- orthorhombic antipolar ZrO2 (space group No. 61, Pbca) containing magnesium on 6.25% of its cation sites and charge-balancing oxygen vacancies on 3.12% of its O sites, clamped to the polar phase's (111) plane at +2% biaxial strain, in its own lowest orientation, one quasi-random Zr30Mg2O62 cell: r²SCAN (remark: not checked against measurements) shortest pseudocubic lattice parameter 5.104 Å, intermediate pseudo-cubic cell parameter 5.184 Å, maximum pseudocubic lattice parameter 5.271 Å
- orthorhombic antipolar Hf0.5Zr0.5O2 (space group No. 61, Pbca) containing gallium on 12.5% of its cation sites and charge-balancing oxygen vacancies on 3.12% of its O sites, clamped to the polar phase's (111) plane at 0% biaxial strain, in its own lowest orientation, one quasi-random Hf14Zr14Ga4O62 cell: DFT-LDA (remark: not checked against measurements) shortest pseudocubic lattice parameter 4.957 Å, intermediate pseudo-cubic cell parameter 5.006 Å, maximum pseudocubic lattice parameter 5.178 Å
- polar Pca2₁ ZrO2 containing Sc on 12.5% of cation sites together with compensating O-site vacancies on 3.12% of O sites, clamped to the polar phase's (001) plane at 0% biaxial strain, in its own lowest orientation, one quasi-random Zr28Sc4O62 cell: GGA-PBEsol (remark: not checked against measurements) shortest pseudocubic lattice parameter 5.053 Å, intermediate pseudo-cubic cell parameter 5.090 Å, maximum pseudocubic lattice parameter 5.218 Å
- charge-compensated Mg-doped tetragonal Hf0.75Zr0.25O2 (P42/nmc) with Mg on 3.12% of cation sites and vacancies on 1.56% of O sites, stress-free, one quasi-random Hf23Zr8MgO63 cell: GGA-PBEsol (remark: not checked against measurements) shortest pseudocubic lattice parameter 5.052 Å, intermediate pseudo-cubic cell parameter 5.053 Å, maximum pseudocubic lattice parameter 5.156 Å
- nonpolar orthorhombic Pbcn HfO2 co-doped with 12.5 cat.% Al and 6.25 cat.% Si and charge-compensated by vacancies on 3.12% of the oxygen sites, stress-free, one quasi-random Hf26Al4Si2O62 cell: r²SCAN (remark: not checked against measurements) shortest pseudocubic lattice parameter 4.865 Å, intermediate pseudo-cubic cell parameter 5.109 Å, maximum pseudocubic lattice parameter 5.592 Å
- polar Pca2₁ Hf0.5Zr0.5O2 containing Gd on 12.5% of cation sites together with compensating O-site vacancies on 3.12% of O sites, clamped to the polar phase's (111) plane at -2% biaxial strain, in its own lowest orientation, one quasi-random Hf14Zr14Gd4O62 cell: DFT-LDA (remark: not checked against measurements) shortest pseudocubic lattice parameter 5.030 Å, intermediate pseudo-cubic cell parameter 5.064 Å, maximum pseudocubic lattice parameter 5.163 Å
- nonpolar orthorhombic Pbcn polymorph of HfO2 at cation fractions of 3.12% Ba and 6.25% Ta, stress-free, one quasi-random Hf29Ta2BaO64 cell: r2SCAN+rVV10 (remark: not checked against measurements) shortest pseudocubic lattice parameter 4.917 Å, intermediate pseudo-cubic cell parameter 5.207 Å, maximum pseudocubic lattice parameter 5.706 Å
- polar Pca2₁ HfO2 containing Ca on 6.25% of cation sites together with compensating O-site vacancies on 3.12% of O sites, clamped to the polar phase's (111) plane at -2% biaxial strain, in its own lowest orientation, one quasi-random Hf30Ca2O62 cell: DFT-LDA (remark: not checked against measurements) shortest pseudocubic lattice parameter 4.946 Å, intermediate pseudo-cubic cell parameter 5.012 Å, maximum pseudocubic lattice parameter 5.146 Å
- antipolar orthorhombic (Pbca) Hf0.5Zr0.5O2 with La on 12.5% of the cation sites and compensating vacancies on 3.12% of the O sites, clamped to the polar phase's (001) plane at +2% biaxial strain, in its own lowest orientation, one quasi-random Hf14Zr14La4O62 cell: r²SCAN (remark: not checked against measurements) shortest pseudocubic lattice parameter 5.030 Å, intermediate pseudo-cubic cell parameter 5.228 Å, maximum pseudocubic lattice parameter 5.414 Å
- orthorhombic antipolar ZrO2 (space group No. 61, Pbca) containing yttrium on 12.5% of its cation sites and charge-balancing oxygen vacancies on 3.12% of its O sites, clamped to the polar phase's (111) plane at 0% biaxial strain, in its own lowest orientation, one quasi-random Zr28Y4O62 cell: r²SCAN (remark: not checked against measurements) shortest pseudocubic lattice parameter 5.098 Å, intermediate pseudo-cubic cell parameter 5.166 Å, maximum pseudocubic lattice parameter 5.268 Å
- Hf0.5Zr0.5O2 in the monoclinic P21/c phase, anion-codoped with N (3.12% of anion sites) and F (3.12% of anion sites), stress-free, one quasi-random Hf16Zr16O60N2F2 cell: r2SCAN+rVV10 (remark: not checked against measurements) shortest pseudocubic lattice parameter 5.129 Å, intermediate pseudo-cubic cell parameter 5.199 Å, maximum pseudocubic lattice parameter 5.297 Å
- tetragonal HfO2:Si,Sn (P42/nmc, 6.25% Si and 6.25% Sn relative to all cations), stress-free, one quasi-random Hf28Si2Sn2O64 cell: DFT-LDA (remark: not checked against measurements; the tetragonal cell is distorted, and is tetragonal only on average) shortest pseudocubic lattice parameter 4.990 Å, intermediate pseudo-cubic cell parameter 4.994 Å, maximum pseudocubic lattice parameter 5.165 Å
- polar Pca2₁ HfO2 containing Nd on 6.25% of cation sites together with compensating O-site vacancies on 1.56% of O sites, clamped to the polar phase's (111) plane at -2% biaxial strain, in its own lowest orientation, one quasi-random Hf30Nd2O63 cell: GGA-PBEsol (remark: not checked against measurements) shortest pseudocubic lattice parameter 5.028 Å, intermediate pseudo-cubic cell parameter 5.062 Å, maximum pseudocubic lattice parameter 5.208 Å
- orthorhombic antipolar ZrO2 (space group No. 61, Pbca) containing erbium on 6.25% of its cation sites and charge-balancing oxygen vacancies on 1.56% of its O sites, clamped to the polar phase's (001) plane at -2% biaxial strain, in its own lowest orientation, one quasi-random Zr30Er2O63 cell: r²SCAN (remark: not checked against measurements) shortest pseudocubic lattice parameter 4.985 Å, intermediate pseudo-cubic cell parameter 5.189 Å, maximum pseudocubic lattice parameter 5.291 Å
- non-polar orthorhombic (Pbcn) HfO2 with Ba on 6.25% of the cation sites and W on 6.25% of the cation sites, stress-free, one quasi-random Hf28Ba2W2O64 cell: DFT-LDA (remark: not checked against measurements) shortest pseudocubic lattice parameter 4.964 Å, intermediate pseudo-cubic cell parameter 5.101 Å, maximum pseudocubic lattice parameter 5.523 Å
- orthorhombic antipolar Hf0.25Zr0.75O2 (space group No. 61, Pbca) containing barium on 6.25% of its cation sites and charge-balancing oxygen vacancies on 3.12% of its O sites, stress-free, one quasi-random Zr23Hf7Ba2O62 cell: r²SCAN (remark: not checked against measurements) shortest pseudocubic lattice parameter 5.038 Å, intermediate pseudo-cubic cell parameter 5.156 Å, maximum pseudocubic lattice parameter 5.307 Å
- ZrO2:Ba,W (3.12 and 3.12 cat%, respectively) in the monoclinic P21/c phase, stress-free, one quasi-random Zr30BaWO64 cell: GGA-PBEsol (remark: not checked against measurements) shortest pseudocubic lattice parameter 5.147 Å, intermediate pseudo-cubic cell parameter 5.232 Å, maximum pseudocubic lattice parameter 5.284 Å
- antipolar orthorhombic Pbca ZrO2 with cation fractions of 6.25% barium and 6.25% molybdenum, stress-free, one quasi-random Zr28Ba2Mo2O64 cell: r²SCAN (remark: not checked against measurements) shortest pseudocubic lattice parameter 5.101 Å, intermediate pseudo-cubic cell parameter 5.151 Å, maximum pseudocubic lattice parameter 5.292 Å
- antipolar orthorhombic (Pbca) HfO2 with Y on 12.5% of the cation sites and compensating vacancies on 3.12% of the O sites, with the dopants filling adjacent cation planes in turn, normal to the polar phase's b axis, stress-free, Hf28Y4O62 cell: r²SCAN shortest pseudocubic lattice parameter 5.075 Å, intermediate pseudo-cubic cell parameter 5.119 Å, maximum pseudocubic lattice parameter 5.234 Å
- Hf0.5Zr0.5O2:Al,V (9.38 and 9.38 cat%, respectively) in the monoclinic P21/c phase, stress-free, one quasi-random Hf13Zr13Al3V3O64 cell: GGA-PBEsol (remark: not checked against measurements) shortest pseudocubic lattice parameter 5.070 Å, intermediate pseudo-cubic cell parameter 5.073 Å, maximum pseudocubic lattice parameter 5.323 Å
- antipolar orthorhombic (Pbca) Hf0.5Zr0.5O2 with Si on 6.25% of the cation sites and uncompensated vacancies on 1.56% of the O sites, stress-free, one quasi-random Hf15Zr15Si2O63 cell: DFT-LDA (remark: not checked against measurements) shortest pseudocubic lattice parameter 4.951 Å, intermediate pseudo-cubic cell parameter 5.000 Å, maximum pseudocubic lattice parameter 5.151 Å
- orthorhombic Pca2₁ Hf0.5Zr0.5O2, clamped to the polar phase's (011) plane at -1% biaxial strain, in its own lowest orientation, one quasi-random Hf16Zr16O64 cell: r²SCAN (remark: not checked against measurements) shortest pseudocubic lattice parameter 5.052 Å, intermediate pseudo-cubic cell parameter 5.072 Å, maximum pseudocubic lattice parameter 5.214 Å
- non-polar orthorhombic (Pbcn) HfO2 with C on 1.56% of the anion sites and compensating vacancies on 1.56% of the O sites, stress-free, Hf32CO62 cell: GGA-PBEsol (remark: not checked against measurements) shortest pseudocubic lattice parameter 4.965 Å, intermediate pseudo-cubic cell parameter 5.161 Å, maximum pseudocubic lattice parameter 5.621 Å
- monoclinic P21/c Hf0.5Zr0.5O2 with 6.25% cation-site Ag doping and 4.69% of O sites vacant for charge compensation, stress-free, one quasi-random Hf15Zr15Ag2O61 cell: DFT-LDA (remark: not checked against measurements) shortest pseudocubic lattice parameter 5.075 Å, intermediate pseudo-cubic cell parameter 5.150 Å, maximum pseudocubic lattice parameter 5.251 Å
- antipolar orthorhombic Pbca ZrO2 with cation fractions of 6.25% silicon and 6.25% tin, stress-free, one quasi-random Zr28Si2Sn2O64 cell: GGA-PBEsol (remark: not checked against measurements) shortest pseudocubic lattice parameter 4.998 Å, intermediate pseudo-cubic cell parameter 5.072 Å, maximum pseudocubic lattice parameter 5.211 Å
- tetragonal HfO2:Ca,Ta (P42/nmc, 3.12% Ca and 6.25% Ta relative to all cations), stress-free, one quasi-random Hf29Ta2CaO64 cell: DFT-LDA (remark: not checked against measurements; the tetragonal cell is distorted, and is tetragonal only on average) shortest pseudocubic lattice parameter 5.032 Å, intermediate pseudo-cubic cell parameter 5.037 Å, maximum pseudocubic lattice parameter 5.078 Å
- antipolar orthorhombic (Pbca) Hf0.5Zr0.5O2 with Sr on 3.12% of the cation sites and compensating vacancies on 1.56% of the O sites, clamped to the polar phase's (001) plane at +1% biaxial strain, in its own lowest orientation, one quasi-random Zr16Hf15SrO63 cell: DFT-LDA (remark: not checked against measurements) shortest pseudocubic lattice parameter 4.945 Å, intermediate pseudo-cubic cell parameter 5.053 Å, maximum pseudocubic lattice parameter 5.259 Å
- antipolar orthorhombic Pbca HfO2 with cation fractions of 9.38% aluminum and 9.38% vanadium, stress-free, one quasi-random Hf26Al3V3O64 cell: r²SCAN (remark: not checked against measurements) shortest pseudocubic lattice parameter 4.957 Å, intermediate pseudo-cubic cell parameter 5.043 Å, maximum pseudocubic lattice parameter 5.195 Å
- ZrO2:Y,Cl (P21/c monoclinic) with 6.25% cation-site Y and 3.12% anion-site Cl, stress-free, one quasi-random Zr30Y2O62Cl2 cell: r²SCAN (remark: not checked against measurements) shortest pseudocubic lattice parameter 5.181 Å, intermediate pseudo-cubic cell parameter 5.302 Å, maximum pseudocubic lattice parameter 5.306 Å
- polar Pca2₁ ZrO2 containing Ga on 6.25% of cation sites together with compensating O-site vacancies on 1.56% of O sites, clamped to the polar phase's (001) plane at +1% biaxial strain, in its own lowest orientation, one quasi-random Zr30Ga2O63 cell: DFT-LDA (remark: not checked against measurements) shortest pseudocubic lattice parameter 4.977 Å, intermediate pseudo-cubic cell parameter 5.057 Å, maximum pseudocubic lattice parameter 5.249 Å
- t-phase (P42/nmc) ZrO2 with La and Sc dopants on 6.25% and 6.25% of the cation sites and compensating vacancies on 3.12% of the O sublattice, stress-free, one quasi-random Zr28La2Sc2O62 cell: r2SCAN+rVV10 (remark: not checked against measurements; the tetragonal cell is distorted, and is tetragonal only on average) shortest pseudocubic lattice parameter 5.121 Å, intermediate pseudo-cubic cell parameter 5.122 Å, maximum pseudocubic lattice parameter 5.183 Å
- monoclinic Hf0.25Zr0.75O2, space group P21/c, with Si substituted on 3.12% of the cation sublattice, stress-free, one quasi-random Zr24Hf7SiO64 cell: r2SCAN+rVV10 (remark: not checked against measurements) shortest pseudocubic lattice parameter 5.143 Å, intermediate pseudo-cubic cell parameter 5.178 Å, maximum pseudocubic lattice parameter 5.328 Å